{"formula": "a free-standing (100) film of 6 cation layers cut from cubic (fluorite, Fm-3m) CeO2", "case": "with 3 HF taken up on each face per 29 Å² cell", "xc": "r²SCAN on r²SCAN+rVV10 geometries", "remark": "not checked against measurements; some molecules are loosely bound and turn easily; sensitive to the arrangement of H", "absolute electrostatic potential energy difference between the vacuum regions on either side of the slab [eV]": 0.00}
{"formula": "amorphous 1:2:1 indium-gallium-zinc oxide", "case": "Zn atom (bonded to 4 O and 1 H; to 6 O without the defect; 2.05 Å from the defect) at an O vacancy holding two H (charge 0; as two H on metals; the missing O was bonded to 2 Ga and 1 Zn; nearest metals Ga at 1.7 Å, Zn at 2.6 Å, Ga at 2.6 Å, Ga at 3.1 Å and Ga at 3.1 Å)", "xc": "LAK on r²SCAN geometries", "remark": "such values missed their lab check; a learned potential made the glass; includes a lasting rearrangement of the glass", "zinc-67 quadrupolar coupling C_Q [MHz]": 19.0}
{"formula": "tetragonal P42/nmc HfO₂ with Ca and W substituting 3.12% and 3.12% of the cations, respectively", "case": "stress-free, one quasi-random Hf30CaWO64 cell", "xc": "r²SCAN+rVV10", "remark": "the tetragonal cell is distorted, and is tetragonal only on average", "average dynamical charge of Ca, Born (transverse) [e]": 2.52, "average dynamical charge of Hf, Born (transverse) [e]": 5.27, "average dynamical charge of W, Born (transverse) [e]": 6.24, "average dynamical charge of O, Born (transverse) [e]": -2.61}
{"formula": "RhSi", "sg": "Pnma", "case": "Iᵢ, most stable site, I taken from I2 gas", "xc": "r²SCAN+rVV10 on rescaled r²SCAN geometries", "remark": "not checked against measurements; the lowest interstitial has a host atom off its site, which may take a high barrier to reach; the small cell strains the interstitial, raising its energy", "E_sol (no ZPE) [eV]": 5.81, "solution energy E_sol with r²SCAN ZPE [eV]": 5.84}
{"formula": "a free-standing (101) film of 6 cation layers cut from anatase (I41/amd) TiO2", "case": "2×1 cell, bare, doped with 2 Ga for Ti and 1 O vacancy per 39 Å² cell, dopants in the second cation layer", "xc": "r²SCAN+rVV10", "remark": "not checked against measurements", "solution energy (taking up β-Ga2O3 and giving off rutile TiO2) [eV per Ga]": 0.971, "change in the vacuum level difference across the slab relative to the undoped slab (surface closer to the dopants minus surface farther away) [eV]": -0.08}
{"formula": "amorphous 2:1:3 indium-gallium-zinc oxide", "case": "O atom (neighbours Zn at 1.92 Å (which has 4 O), Ga at 2.07 Å (5 O), Zn at 2.24 Å (5 O), In at 2.30 Å (5 O), In at 2.34 Å (5 O); 2.88 Å from the defect) at an O vacancy (charge +2; the missing O was bonded to 3 In and 1 Zn; nearest metals In at 2.3 Å, In at 2.3 Å, In at 2.4 Å, Zn at 2.8 Å and Zn at 3.3 Å), 1 eV broadening, energy scale calibrated to ZnO's measured peak", "xc": "LAK with a full core hole on r²SCAN geometries", "remark": "not checked against measurements; a learned potential made the glass", "O K-edge σ_abs at peak 1 of 3 [Mb]": 0.96, "absolute height of the 2nd of 3 peaks in the oxygen K-edge absorption spectrum [Mb]": 0.85, "absolute height of the 3rd of 3 oxygen K-edge absorption peaks [Mb]": 0.69}
{"formula": "(2×1)-reconstructed diamond(100), dimer atoms each terminated by one H", "case": "etch step (*C)2(*CH)CH + NF2(g) → (*C)2(*CH)C• + NHF2(g) (NF2• taking H), 1.01 nm² cell", "xc": "HSE06-D3(BJ)//r²SCAN+rVV10", "remark": "its k-points omit Γ, so the gap may be too wide", "theoretical energy gap Eg of the thin slab with its surface states prior to the reaction [eV]": 4.62, "E_HOMO (slab, before reaction, vs. vacuum) [eV]": -5.11, "E_LUMO − E_vac of the slab before reaction [eV]": -0.49, "theoretical energy gap Eg of the thin slab with its surface states at the transition state [eV]": 2.52, "theoretical gap between the highest occupied and lowest unoccupied levels of the thin slab, surface states included, after the step and loss of any gaseous product [eV]": 3.32, "slab HOMO energy vs. vacuum after reaction, with any gas-phase product removed [eV]": -4.78}
{"formula": "amorphous 1:3:6 indium-gallium-zinc oxide", "case": "Zn atom (bonded to 4 O at 1.96 to 2.07 Å) (the higher in coupling of 2 such), defect-free, quenched sample 8", "xc": "r²SCAN", "remark": "such values missed their lab check; a learned potential made the glass", "zinc-67 quadrupolar coupling C_Q [MHz]": 16.1, "EFG asymmetry parameter η": 0.77}